Computed values

AlIn₃ScN₅ (space group Imm2) by HSE => calculated direct band gap 1.604 eV
Na₆AsPS₈ (space group Pm), +2% uniaxial strain along [001], other dimensions held by PBEsol+D3(BJ) => calculated direct band gap 2.147 eV
Lu₄SrBa₂O₉ (space group R32), at 20 GPa by HSE => calculated direct band gap 4.960 eV
Cd2Zn4SeTe5 (space group P3m1) by LDA => calculated direct band gap 0.238 eV
C₄H₁₂F₄O₂Se₂Sn₂ (space group P1̄), at 0.5 GPa by HSE06+D3(BJ) => calculated direct band gap 4.970 eV, mh* (harmonic average over directions) 2.042 m0
C8H9NOS (space group P-1) by HSE06+D3 => calculated direct band gap 4.597 eV
SnPbS₂ (space group Amm2) by evGW@r2SCAN (remark: doubtful: the k-points may have missed a band edge, or a crossing of bands) => calculated direct band gap 1.653 eV
Y₂AsPO₆ (space group R3m), on the lattice of Sc2AsPO6 by GGA-PBEsol => calculated direct band gap 3.709 eV
C₁₄F₈S₂ (space group P2₁/c) by HSE06+D3 => calculated direct band gap 3.666 eV
C3H9ClSi (space group P21/m) by r2SCAN+D3(BJ) => calculated direct band gap 6.473 eV
PbFBr (space group C2/m) by LDA => calculated direct band gap 3.148 eV
Hg₂Cs₂Br₂I₃Cl (space group Pm), -1.6% uniaxial strain along [001] by RS-DDH => calculated direct band gap 4.039 eV
Al₆AsN₅ (space group P31m) by PBEsol0 => calculated direct band gap 4.775 eV
AgCaTeF (space group P4/nmm) by SCAN => calculated direct band gap 1.671 eV
V₄GaIn₃O₁₆ (space group C2) by HSE => calculated direct band gap 3.122 eV
TiSi₂O₆ (space group C2) by HSEsol => calculated direct band gap 6.056 eV
wurtzite-derived zinc silicon nitride by vdW-DF-cx => calculated direct band gap 3.739 eV
Sr2Ca2PBiO (space group I4mm) by r²SCAN => calculated direct band gap 1.276 eV
Zr₂PtS₃Se₃ (space group R3), on the lattice of HfZr2S3Se3 by LDA (VWN) => calculated direct band gap 1.117 eV
Ir2Sn2SeS (space group Pc), +2.4% biaxial strain in the (010) plane by HSE => calculated direct band gap 1.271 eV, mh* (harmonic average over directions) 0.312 m0, E_strain 19.49 meV per atom, average in-plane stress (tensile positive) 6.478 GPa
YCa₃NP₂ (space group Immm), -1.5% uniaxial strain along [001] by TASK => calculated direct band gap 1.820 eV
C₈H₉NTe (space group P1̄) by HSE06+D3 => calculated direct band gap 2.545 eV
Si5Ge4Sn (space group Imm2), at 4 GPa by GAM (remark: doubtful: the gap is so narrow that the bands may be crossed or inverted) => calculated direct band gap 0.139 eV
InPS₃ (space group Immm) by revPBE0 => calculated direct band gap 3.414 eV, median photon energy of the optical transitions 7.089 eV
Re₂HfS₃Se₂Te (space group Cm), -1.6% biaxial strain in the (001) plane by PBE0 (remark: doubtful: the step to a band edge, which was taken from another method's bands, may not hold here) => calculated direct band gap 2.124 eV
Au2HPSe4 (space group P1) by LC-ωPBE => calculated direct band gap 7.197 eV
O1-nickel dioxide, +0.8% uniaxial strain along [1-100] by HSE06+D3 => calculated direct band gap 2.791 eV, E_strain 0.750 meV per atom, longitudinal stress in uniaxial tension (+) or compression (−) 2.930 GPa
RbICl₆ (space group R3̄m) by HSE => calculated direct band gap 2.492 eV, median photon energy of the optical transitions 4.711 eV
InSb3S2Te4 (space group Pm), +1% biaxial strain in the (001) plane by vdW-DF-C09 => calculated direct band gap 0.645 eV
In₂AlSc₃F₁₄ (space group Imm2) by HSE => calculated direct band gap 4.757 eV, median photon energy of the optical transitions 10.11 eV
In₂Au₂S₃Te (space group C2) by LDA => calculated direct band gap 0.730 eV
C₆H₆In₂I₂Se₄ (space group P1̄), at 1 GPa by CAM-B3LYP+SOC => calculated direct band gap 6.131 eV